DFT results

A Ga atom (neighbours O at 1.83, 1.83, 1.84 and 1.89 Å; nearest metal Zn at 2.94 Å; 2.18 Å from the defect) at an O vacancy (charge +2; the missing O was bonded to 3 In and 1 Ga; nearest metals Ga at 2.2 Å, In at 2.2 Å, In at 2.3 Å, In at 2.6 Å and Ga at 3.4 Å) in amorphous InGaZnO4 was studied in r2SCAN (remark: such values missed their lab check; a learned potential made the glass; the sign means little, as η is near 1), where its C_Q (e²qQ/h) of ⁷¹Ga equals -20.3 MHz and its ηQ equals 0.94.